We ran optB88-vdW//rev-vdW-DF2 on the elementary step CF2CCHC(CF2)O* + * → CFCCHC(CF2)O* + F* on θ-CuAl2(001) with Al termination (remark: the same calculation in rev-vdW-DF2 missed its lab check) and found that its transition-state energy relative to the adsorbed reactant is 0.12 eV.
When the reaction Me-amd* → CH3NC(CH3)NCH2* + H* on Al/Rh-terminated RhAl(110) (Me-amd: N,N'-dimethylacetamidinate) is calculated with RPBE//rev-vdW-DF2, the transition-state energy relative to the adsorbed reactant is 0.91 eV.
When the reaction MoO(NH2)* → MoO(NH)* + H* on Mo/N-terminated β-Mo2N(001) is calculated with rev-vdW-DF2 (remark: this method missed its lab check; the program warned about an electronic state), the transition-state energy relative to the adsorbed reactant is 1.14 eV.
We ran rev-vdW-DF2 on the reaction BN(C(CH3)(NCH3))(CH3)* → Me-amd* + B* on Ru(10-11) (Me-amd: N,N'-dimethylacetamidinate) (remark: this method missed its lab check) and found that its transition-state energy relative to the adsorbed reactant is 1.02 eV.